First-principles data

[transition-state theory on CCSD(T)//PBE0-D3(BJ)] gas-phase reaction Se(NHMe)2 → SeH(NHMe) + HN=CH2 (remark: not checked against measurements): log10 of the high-pressure rate constant in s⁻¹ (200 °C) = -9.2, log10 of the high-pressure rate constant in s⁻¹ (300 °C) = -5.2, log10 of the high-pressure rate constant in s⁻¹ (400 °C) = -2.4
[RPBE on r2SCAN+rVV10 geometries] P4mm PbTiO3(001) ferroelectric capacitor with SrO-terminated SrIrO3(001) top and bottom electrodes in short circuit, 17 cation planes thick, ending in TiO2, cubic perovskite SrIrO3 strained to fit the film, abrupt single-domain model (remark: the same calculation in r2SCAN+rVV10 missed its lab check; carriers spilled into the film in r2SCAN+rVV10, so barriers and fields reflect a pinned band edge, not the interface; includes any change in the interface's bonding): change in the electron barrier on polarization switching (pointing away from the electrode minus toward it) = 1.30 eV
[r2SCAN] amorphous InGaZnO4 (cooled at 270 K/ps), Ga atom (bonded to 5 O; 3.77 Å from the defect) at an O vacancy holding two H (charge 0; as two H on metals; the missing O was bonded to 3 Zn; nearest metals Zn at 1.6 Å, Zn at 2.1 Å, Zn at 2.3 Å, Zn at 3.1 Å and In at 3.7 Å) (remark: such values missed their lab check; a learned potential made the glass; the sign means little, as η is near 1): quadrupole coupling C_Q of ⁷¹Ga = 16.8 MHz, field-gradient asymmetry η = 0.93
[r2SCAN] cubic InP (F-43m), Si_In at the P core of the 90° Shockley partial dislocation, Burgers vector 1/6⟨112⟩, line along ⟨110⟩, glide plane (111), core structure: glide set, with the double-period reconstruction, one defect per 16.7 Å of line (remark: this method missed its lab check in Si; includes the potential of a charged line, which depends on the cell): binding energy to the dislocation (positive if they attract, Fermi level 0.49 eV above the valence band) = 0.27 eV, binding energy to the dislocation (positive if they attract, Fermi level 1.03 eV above the valence band) = 0.82 eV
[PBEsol on HSE06 geometries] alpha-quartz SiO2 (P3221), As on Si's site next to Ge on Si's site, charge 0, spin 1/2, about C1 symmetry, nucleus: O with 1 Si at 1.63 Å and 1 As at 1.81 Å, 1.81 Å from the atom with the most spin (remark: this charge is never the stable one): isotropic ¹⁷O hyperfine coupling a = -93.2 MHz, axial ¹⁷O hyperfine coupling b (A∥ = a + 2b) = -40.5 MHz, quadrupole coupling eQVzz/h of ¹⁷O = -5.71 MHz, net spin on the atom (in its Voronoi cell) = 0.239 electrons
[LC-ωPBE-D3(BJ)/SMD//B3LYP-D4] cleavage of the Si-N bond in Si(NH2)(OH)2-NHSiH3 (a Si3N4 model cluster) by aqueous F⁻, 3 further explicit waters, etchant at 1 mol/L, an alternative to the lowest path found, associative path (remark: this method missed its lab check; ωB97M-V's Si-N barriers are far below those from measured etch rates): Gibbs energy barrier at 25 °C (largest rise from the reactants or any minimum reached first) = 77.2 kJ/mol
[RPBE//r2SCAN+rVV10] bare TiN(100) surface, full inhibitor layer of CF3COOH (bound by CF3COOH → C2O2F3* + ½ H2), 1.78 nm² cell, 5.6 molecules per nm² (remark: r2SCAN+rVV10 missed its lab check on layers' densities and losses): mean reaction energy per molecule = -1.14 eV, reaction energy of putting back the most weakly held molecule = -0.12 eV
[HSE06 ΔSCF] amorphous InGaZn4O7 capped with amorphous Al2O3, O atom (bonded to 1 H at 0.98 Å and 3 Zn at 2.00 to 2.09 Å; bonded to the added H; 5.3 Å into the amorphous InGaZn4O7 from the interface) at Sn on Zn's site with added H (charge +3; 3.3 Å into the amorphous InGaZn4O7 from the interface) in a stack (remark: atoms' shifts narrowly missed their lab check; one small model of the interface): core-level O 1s binding-energy shift (relative to the same atom without the defect) = 2.46 eV
[transition-state theory on CCSD(T)//PBE0-D3(BJ) with Lindemann falloff] gas-phase reaction Al(CH3)ClI → AlCl + CH3I (remark: the same calculation in ωB97M-V missed its lab check on main-group rates): log10 of the rate constant in s⁻¹ (300 °C, in 100 Pa of N2) = -23.0
[HSE06 at r2SCAN's lattice] ZnTe (F-43m), N on Te's site next to interstitial H, charge 0, C3v symmetry: bond length H-N (at the defect, 64-site cell, one k-point) = 1.022 Å
[r2SCAN on r2SCAN+rVV10 geometries] bare Si(100) in the p(2×2) buckled-dimer reconstruction, surface Si atom (bonded to 3 Si, and to Si of the adsorbate; 0.3 Å below the adsorbate-free surface's top heavy atom) beside reacted SiH3(NEt2) (split into SiH3 (on Si) and C4H10N (on Si)), coverage 0.85 per nm² (remark: other products may be lower): Bader charge of Si (ground state) = -0.06 e, Bader charge of Si (with the core hole, counting its charge) = -1.49 e
[PBE0-D3(BJ)//ωB97X-D3(BJ)] electron-impact ion-pair formation from gas-phase CH3CHFCH3 yielding CH3CHF⁺ and CH3⁻, parent molecule: 2-fluoropropane (remark: not checked against measurements): thermochemical threshold energy at 0 K = 11.73 eV